First-principles data

crystal	case	theory	remark	result
the sublimation Hf2(acac)2(OiPr)6(s) → Hf2(acac)2(OiPr)6(g)	molecular crystal, space group P-1, 1 formula unit per primitive cell, hypothetical packing copied from the Zr analogue	r2SCAN+rVV10//rev-vdW-DF2	the same calculation in rev-vdW-DF2 missed its lab check on differences between like compounds	ΔE_sub (static, no vibrations) 174.7 kJ/mol; enthalpy of sublimation at 298 K 172.5 kJ/mol
solid Hf(C16H34N2O2)2 (C16H34N2O2 has SMILES CN(CCN(C)CC([O-])C(C)(C)C)CC([O-])C(C)(C)C)	molecular crystal, space group P-1, 2 formula units per primitive cell, hypothetical packing copied from the Zr analogue, an ordered model of a disordered crystal	rev-vdW-DF2	this method missed its lab check on differences between like compounds; this functional's sublimation energies depend on the pseudopotentials	ΔE_sub (static, no vibrations) 161.9 kJ/mol; ΔH_sub(298 K) estimated as ΔE_static − 2RT 157.0 kJ/mol; negative of the intermolecular contribution to the lattice energy (−U_inter) 166.5 kJ/mol; intramolecular energy change on going from the crystal conformation to the relaxed gas-phase conformation -4.5 kJ/mol
sublimation Al2(C4H11OSi)2(CH2SiMe3)4(s) → Al2(C4H11OSi)2(CH2SiMe3)4(g) (C4H11OSi has SMILES C[Si](C)(C)C[O-], CH2SiMe3 has SMILES C[Si](C)(C)[CH2-])	molecular crystal, space group P-1, 2 formula units per primitive cell, hypothetical packing copied from the Ga analogue	rev-vdW-DF2	this method missed its lab check on differences between like compounds; this functional's sublimation energies depend on the pseudopotentials	ΔE_sub (static, no vibrations) 170.3 kJ/mol; enthalpy of sublimation at 298 K 166.9 kJ/mol; negative of the intermolecular contribution to the lattice energy (−U_inter) 178.6 kJ/mol; intramolecular energy change on going from the crystal conformation to the relaxed gas-phase conformation -8.4 kJ/mol
solid Pt(C11H21N2)(allyl) (C11H21N2 has SMILES CC(=CC(C)=NC(C)C)[N-]C(C)C)	molecular crystal, space group P21/c, 4 formula units per primitive cell, hypothetical packing copied from the Pd analogue	rev-vdW-DF2	this method missed its lab check on differences between like compounds; this functional's sublimation energies depend on the pseudopotentials	ΔE_sub (static, no vibrations) 122.4 kJ/mol; ΔH_sub(298 K) estimated as ΔE_static − 2RT 117.5 kJ/mol; negative of the intermolecular contribution to the lattice energy (−U_inter) 123.6 kJ/mol; intramolecular energy change on going from the crystal conformation to the relaxed gas-phase conformation -1.2 kJ/mol
solid Ca(C13H22N)2 (C13H22N has SMILES Cc1c(C)c(CCN(C)C)[c-](C)c1C)	molecular crystal, space group R-3c, 6 formula units per primitive cell, hypothetical packing copied from the Ba analogue	rev-vdW-DF2	this method missed its lab check on differences between like compounds; this functional's sublimation energies depend on the pseudopotentials	ΔE_sub (static, no vibrations) 157.5 kJ/mol; ΔH_sub(298 K) estimated as ΔE_static − 2RT 152.6 kJ/mol; negative of the intermolecular contribution to the lattice energy (−U_inter) 161.6 kJ/mol; intramolecular energy change on going from the crystal conformation to the relaxed gas-phase conformation -4.1 kJ/mol
solid Ga(C7H14NOS)3 (C7H14NOS has SMILES CC(C)N(C(=O)[S-])C(C)C)	molecular crystal, space group P-1, 2 formula units per primitive cell, hypothetical packing copied from the In analogue	rev-vdW-DF2	this method missed its lab check on differences between like compounds; the molecule's bonding changes as it leaves the crystal; this functional's sublimation energies depend on the pseudopotentials	ΔE_sub (static, no vibrations) 180.4 kJ/mol; enthalpy of sublimation at 298 K 176.7 kJ/mol; negative of the intermolecular contribution to the lattice energy (−U_inter) 208.2 kJ/mol; intramolecular energy change on going from the crystal conformation to the relaxed gas-phase conformation -27.7 kJ/mol
solid Hf(C9H19O4Si2)2(OSiMe3)2 (C9H19O4Si2 has SMILES C[Si](C)(C)OC(=O)C=C([O-])O[Si](C)(C)C)	molecular crystal, space group C2/c, 2 formula units per primitive cell, hypothetical packing copied from the Zr analogue	r2SCAN-D4//rev-vdW-DF2	the same calculation in rev-vdW-DF2 missed its lab check on differences between like compounds	ΔE_sub (static, no vibrations) 149.0 kJ/mol; enthalpy of sublimation at 298 K 144.6 kJ/mol; D4 contribution to ΔE_sub (static) 114.7 kJ/mol
solid C15H39N4SbSi3 (SMILES C[Si](C)(C)[N]1CCN2CC[N]([Si](C)(C)C)[Sb]1[N]([Si](C)(C)C)CC2)	molecular crystal, space group R-3, 2 formula units per primitive cell	rev-vdW-DF2	this method missed its lab check on differences between like compounds; this functional's sublimation energies depend on the pseudopotentials	ΔE_sub (static, no vibrations) 136.4 kJ/mol; enthalpy of sublimation at 298 K 132.6 kJ/mol; negative of the intermolecular contribution to the lattice energy (−U_inter) 141.2 kJ/mol; intramolecular energy change on going from the crystal conformation to the relaxed gas-phase conformation -4.8 kJ/mol
solid In(C13H25N2)(Me)2 (C13H25N2 has SMILES CC(=CC(C)=NC(C)(C)C)[N-]C(C)(C)C)	molecular crystal, space group Fdd2, 2 formula units per primitive cell, hypothetical packing copied from the Al analogue	r2SCAN-D4//rev-vdW-DF2	the same calculation in rev-vdW-DF2 missed its lab check on differences between like compounds; the real compound may be bridged, and far less volatile	ΔE_sub (static, no vibrations) 102.6 kJ/mol; ΔH_sub(298 K) estimated as ΔE_static − 2RT 97.6 kJ/mol; D4 contribution to ΔE_sub (static) 67.8 kJ/mol
sublimation Mg2(C9H21Si2)4(s) → Mg2(C9H21Si2)4(g) (C9H21Si2 has SMILES C[Si](C)(C)C=C[CH-][Si](C)(C)C)	molecular crystal, space group P21, 2 formula units per primitive cell	r2SCAN+rVV10//rev-vdW-DF2	the same calculation in rev-vdW-DF2 missed its lab check on differences between like compounds	ΔE_sub (static, no vibrations) 199.4 kJ/mol; ΔH_sub(298 K) estimated as ΔE_static − 2RT 194.5 kJ/mol
sublimation Ca2(iPr-guan)4(s) → Ca2(iPr-guan)4(g)	molecular crystal, space group P-1, 2 formula units per primitive cell, hypothetical packing copied from the Sr analogue	r2SCAN+rVV10//rev-vdW-DF2	the same calculation in rev-vdW-DF2 missed its lab check on differences between like compounds	ΔE_sub (static, no vibrations) 195.6 kJ/mol; ΔH_sub(298 K) estimated as ΔE_static − 2RT 190.7 kJ/mol
solid Ga(iPr-guan)2H	molecular crystal, space group P21/c, 4 formula units per primitive cell, hypothetical packing copied from the Al analogue	r2SCAN+rVV10//rev-vdW-DF2	the same calculation in rev-vdW-DF2 missed its lab check on differences between like compounds	ΔE_sub (static, no vibrations) 137.1 kJ/mol; ΔH_sub(298 K) estimated as ΔE_static − 2RT 132.1 kJ/mol